Computed values

At the vdW-DF3-opt1 level, half-Heusler TiIrAs (110) (10.4 Å film) shows a workfunction of 4.43 eV.
According to BLYP, a (010) slab of Mg-Sn compound Mg₅Sn₂ (space group Ibam) (14.1 Å film) has a workfunction of 3.33 eV.
At the r2SCAN+SOC level, VW₂GeSi₅ (110) (space group I4mm) (9.0 Å film) shows a workfunction of 4.28 eV.
According to BEEF-vdW, a (001) slab of Ir-Pd compound Ir₈Pd (space group I4/mmm) (3.8 Å film) has a workfunction of 5.83 eV.
At the LDA level, a (010) slab of Co-Pd-Ni compound Co₃PdNi (space group Cmcm) (11.2 Å film) shows a workfunction of 4.86 eV.
According to EV93, a film, in (0001) orientation, of rhodium (about 13 Å thick, with Pd for the outermost Rh) has a workfunction of 4.36 eV.
At the r²SCAN level, the (100) surface of Nb3Si2 (space group P4/mbm) (6.7 Å film) shows a workfunction of 4.27 eV.
According to GGA-PBEsol, a film, in (110) orientation, of molybdenum ruthenium silicide (MoRu₃Si₂) (about 8 Å thick (on the ordered crystal's own axes), with Ni for the outermost Ru) has a workfunction of 4.62 eV.
According to r2SCAN+rVV10, a (10-10) slab of Sc-Rh-Cu-Zn compound Sc₄Rh₂CuZn (space group R-3m) (3.9 Å film) has a workfunction of 3.22 eV.
According to GGA-PBEsol, a (001) slab of Nb-Pt-Pd compound NbPt₂Pd₆ (space group C2/m) (5.9 Å film) has a workfunction of 5.11 eV.
According to HSE, a (100) slab of yttrium scandium antimonide (YScSb) (space group P4/nmm) (8.6 Å film) has a workfunction of 3.52 eV.
At the GGA-PBEsol level, the (100) surface of Fe5Rh (space group C2/m) (17.2 Å film) shows a workfunction of 4.03 eV.
At the r2SCAN+rVV10 level, the (110) surface of MnAuAg (space group I4mm) (11.8 Å film) shows a workfunction of 4.53 eV.
According to r²SCAN, a film, in (11-20) orientation, of Co-Ni-Cu compound CoNiCu₃ (about 7 Å thick, with Pt for the outermost Co) has a workfunction of 4.52 eV.
At the vdW-DF-C09 level, a (001) slab of Co-Pt-Ni compound Co₂PtNi₈ (space group C2/m) (5.4 Å film) shows a workfunction of 3.94 eV.
According to GGA-PBEsol, Heusler TaNi₂Ga (110) (4.2 Å film) has a workfunction of 4.76 eV.
According to r²SCAN, a (110) slab of Mg-Sc-Ag compound Mg₄Sc₃Ag (space group P4/mmm) (7.4 Å film) has a workfunction of 3.86 eV.
According to r²SCAN, the (100) surface of VWMoGe6 (space group Fmm2) (7.0 Å film) has a workfunction of 4.21 eV.
At the BEEF-vdW level, the (10-10) surface of ZrNi2Si (space group P63/mmc) (3.4 Å film) shows a workfunction of 3.79 eV.
According to HSE, a (010) slab of Au-Zn-Ga compound Au₇Zn₂Ga₂ (space group Imm2) (6.2 Å film) (remark: doubtful: the k-mesh, or the interpolation on it, may be too coarse) has a workfunction of 4.48 eV.
At the r²SCAN level, a (010) slab of Ca-Ga-Al compound Ca₃Ga₄Al₂ (space group C2/m) (4.4 Å film) shows a workfunction of 2.64 eV.
At the r²SCAN level, a (11-20) slab of Mg-Pd-Sn compound Mg₂Pd₃Sn₂ (space group R3m) (4.5 Å film) shows a workfunction of 4.10 eV.
According to GGA-PBEsol, a (111) slab of hafnium aluminum nitride (Hf₆Al₂N) (space group Fm-3m) (5.0 Å film) has a workfunction of 4.29 eV.
According to r²SCAN, a two-dimensional structure of ScGeSe₃ (space group Cmc2₁) (1 layer) (remark: doubtful) has a workfunction of 5.74 eV.
According to HSE, a (001) film of Au2Ag3Zn6 (about 10 Å thick (on the ordered crystal's own axes)) has a workfunction of 4.48 eV.
At the HSE level, a (100) slab of calcium cobalt nickel silicide (CaCoNiSi₂) (space group I-4m2) (7.7 Å film) (remark: doubtful: the cells may differ in a second way, such as a distortion that only some of them made, so their differences needn't come from the stated change) shows a workfunction of 4.20 eV.
According to LDA, a (110) slab of Mn-Co compound Mn₃Co₂ (space group C2/m) (8.8 Å film) (remark: doubtful) has a workfunction of 4.21 eV.
At the GGA-PBEsol level, a (110) film of TaNbWMo (about 9 Å thick) shows a workfunction of 4.68 eV.
According to GGA-PBEsol, the (11-20) surface of IrZnIn2 (space group P63/mmc) (11.1 Å film) has a workfunction of 4.47 eV.
At the mBEEF level, the (100) surface of Ta3Mo (space group P21/m) (10.6 Å film) shows a workfunction of 3.92 eV.
At the GGA-PBEsol level, the (110) surface of MnFeAl2 (space group Cmcm) (4.1 Å film) shows a workfunction of 4.56 eV.
According to WC, a (110) slab of V-Al compound V₂Al₃ (space group P4₁32) (9.4 Å film) has a workfunction of 3.99 eV.